cubic intermetallic ScMgAuGa [F-43m, cubic] / r2SCAN / Drude plasma energy ħΩ_p 5.88 eV / RMS Fermi velocity 9.27 ×10⁵ m/s / bulk resistivity × electron mean free path 13.3 ×10⁻¹⁶ Ω m²
low-temperature lawsonite CaAl2Si2O7(OH)2·H2O [Pna2_1, orthorhombic] / r2SCAN shifted to the HSE06 gap / index of refraction along a at a wavelength of 589 nm 1.67 / n (E ∥ b, λ = 589 nm) 1.65 / RI at 589 nm (along c) 1.64
monoclinic Yb2HgO4 (ytterbium mercury oxide) [C2/m, monoclinic] / r2SCAN / number of electrons in occupied 2p states per O atom 5.0 / barycentre of the filled part of the O 2p band referenced to the valence band edge Ev -2.35 eV
orthorhombic RbTl3I4 (rubidium thallium iodide) [Cmmm, orthorhombic] / r2SCAN shifted to the HSE06 gap+SOC / RI (long-wavelength limit) 2.24 / ε_inf 5.03 / RI at 589 nm 2.44 / zero-frequency electronic birefringence Δn(0) 0.006 / birefringence at 589 nm 0.009 / direct absorption onset at α = 1 μm⁻¹ 2.51 eV
Sr2MgAu3Ge4 [P-4m2] / r2SCAN / real permittivity ε′ at 633 nm -1.8 / imaginary part of the dielectric constant at a wavelength of 633 nm 8.9
orthorhombic TiWP2 (titanium tungsten phosphide) [Imm2, orthorhombic] / r2SCAN / real permittivity ε′ at 633 nm 13 / imaginary part of the dielectric constant at a wavelength of 633 nm 23
TlCaGeBr5 [C2/c] / r2SCAN+rVV10 / calculated direct band gap 3.46 eV / calculated Eg (with SOC) 3.26 eV
monoclinic Sc3I7Cl [Cm, monoclinic] / r2SCAN+rVV10 / mean atomic volume 35.1 Å3/atom
monoclinic MgIrO4 (magnesium iridium oxide) [P2_1/c, monoclinic] / GW (G0W0@HSE06) / calculated Eg 1.00 eV
monoclinic TmMoO4Cl [C2/m, monoclinic] / r2SCAN / density of states effective mass for electrons 1.5 mₑ / electron effective density of states (Nc) at 300 K 4.8e+19 cm^-3 / ΔE to next CB 0.33 eV / hole effective mass 1.6 mₑ / valence-band density-of-states effective mass 9.2 mₑ / effective valence band density of states (300 K) 7e+20 cm^-3
orthorhombic intermetallic Ni3Rh2Ga8 [Cmmm, orthorhombic] / r2SCAN / mean atomic volume 14.7 Å3/atom
Ni7Sn2SiP2 [I4/mmm] / r2SCAN / imaginary part of the interband dielectric function at 0.5 eV 48 / imaginary part of the interband dielectric function at 0.75 eV 64 / imaginary part of the interband dielectric function at 1 eV 48 / imaginary part of the interband dielectric function at 1.25 eV 48 / imaginary part of the interband dielectric function at 1.5 eV 36 / imaginary part of the interband dielectric function at 2 eV 22
monoclinic C18H10Cl2N2 [P2_1/c, monoclinic] / r2SCAN+rVV10 / number of electrons in occupied 3p states per Cl atom 5.1 / barycentre of the filled part of the Cl 3p band referenced to the valence band edge Ev -3.64 eV
trigonal CdNpI6 (cadmium neptunium iodide) [P-31m, trigonal] / r2SCAN+rVV10 / barycentre of the filled part of the I 5p band referenced to the valence band edge Ev -1.49 eV
K2Zr3OF12 [R-3m] / r2SCAN / bandgap pressure coefficient αP 46.4 meV/GPa / calculated volumetric deformation potential of the energy gap -2.58 eV / calculated direct-gap volume deformation potential aV -2.61 eV / bulk modulus (K) 55.7 GPa
hexagonal Mg3NiAl3Si2 (magnesium nickel aluminum silicide) [P-62m, hexagonal] / r2SCAN / product of resistivity and electron mean free path along the least favourable axis 28.7 ×10⁻¹⁶ Ω m²
cubic intermetallic Pr5Ru3Al2 [I2_13, cubic] / r2SCAN / real permittivity ε′ at 633 nm 7.1 / imaginary part of the dielectric constant at a wavelength of 633 nm 27
SrZnBiH [P3m1] / r2SCAN / CBM effective mass 0.07 mₑ
orthorhombic Ca3Ni2Ge2 (calcium nickel germanide) [Pbcm, orthorhombic] / r2SCAN / ⟨q_Bader⟩(Ca) 1.32 e / ⟨q_Bader⟩(Ni) -0.68 e / ⟨q_Bader⟩(Ge) -1.30 e
monoclinic MgTi2S4 (magnesium titanium sulfide) [C2/m, monoclinic] / r2SCAN / elastic stiffness C44 52.9 GPa / elastic stiffness C55 49.1 GPa / elastic stiffness C66 32.3 GPa / elastic stiffness C15 -1.6 GPa / elastic stiffness C25 1.6 GPa / elastic stiffness C35 -4.8 GPa
triclinic SeAt [P-1, triclinic] / r2SCAN+rVV10 / valence-band density-of-states effective mass 0.81 mₑ / effective valence band density of states (300 K) 1.8e+19 cm^-3 / energy spacing of the two uppermost valence bands 0.99 eV
triclinic C2H10CeCl3O3 [P-1, triclinic] / r2SCAN+rVV10 / density of states effective mass for electrons 29 mₑ / electron effective density of states (Nc) at 300 K 4e+21 cm^-3 / energy separation to the next conduction band of the same spin 0.00 eV / energy of the opposite-spin conduction band minimum above the CBM 0.87 eV / valence-band density-of-states effective mass 18 mₑ / effective valence band density of states (300 K) 2e+21 cm^-3
tetragonal intermetallic NiRu2Ir9 [P4/mmm, tetragonal] / r2SCAN / Ni-3d N(EF) per eV per Ni atom 1.04 / Ru-4d N(EF) per eV per Ru atom 0.88 / Ir-5d N(EF) per eV per Ir atom 0.76
cubic intermetallic YAl4Sn [F-43m, cubic] / r2SCAN / DOS at EF 0.55 per eV per atom
monoclinic HfZr2NiPd3As4 [Pm, monoclinic] / r2SCAN (remark: metallic, and in good metals electrons carry most of the heat) / ratio of bulk modulus to shear modulus 2.34 / longitudinal acoustic velocity 4.91 km/s / transverse acoustic velocity 2.56 km/s / average elastic wave velocity vm 2.87 km/s / θ_Debye 328 K / minimum phonon thermal conductivity 0.82 W/m-K
triclinic ZnAuF5 (zinc gold fluoride) [P-1, triclinic] / r2SCAN / elastic stiffness C24 -1.9 GPa / elastic stiffness C25 -2.8 GPa / elastic stiffness C26 -7.0 GPa / elastic stiffness C34 3.7 GPa / elastic stiffness C35 -10.8 GPa / elastic stiffness C36 -8.8 GPa
ZnV2O(PO4)2 [Pnma] / r2SCAN+U / magnetization M 0.29 μ_B/atom
orthorhombic Pa2OsSi2 (protactinium osmium silicide) [Immm, orthorhombic] / r2SCAN / ⟨q_Bader⟩(Pa) 1.29 e / ⟨q_Bader⟩(Os) -1.41 e / ⟨q_Bader⟩(Si) -0.59 e
Sn2SiSe4 [P21/c] / r2SCAN+rVV10 shifted to the HSE06 gap / calculated excess of the optical onset over the energy gap 0.33 eV / direct absorption onset at α = 10 μm⁻¹ 2.55 eV / direct contribution to the absorption coefficient at 589 nm 0.75 per μm / ideal solar conversion efficiency of a 0.5 micron thick PV cell without phonon-assisted absorption 16.9 %
orthorhombic intermetallic Ca2MnPt2 [Immm, orthorhombic] / r2SCAN / Ca-site Vzz -2.60 ×10²¹ V/m² / EFG asymmetry parameter η at the Ca site 0.78 / Ca quadrupolar coupling magnitude 2.57 MHz / maximum calcium nuclear quadrupole resonance (NQR) frequency 0.515 MHz / Mn-site Vzz 8.95 ×10²¹ V/m² / EFG asymmetry parameter η at the Mn site 0.74
trigonal Na6Mn3Cl14 (sodium manganese chloride) [P3, trigonal] / HSE06 / calculated direct band gap 1.84 eV
monoclinic W4Cr2Al3C3 (tungsten chromium aluminum carbide) [C2/c, monoclinic] / r2SCAN / magnitude of ms(Cr) with SOC 2.11 μB / total spin magnetic moment with spin-orbit coupling 4.33 μB per formula unit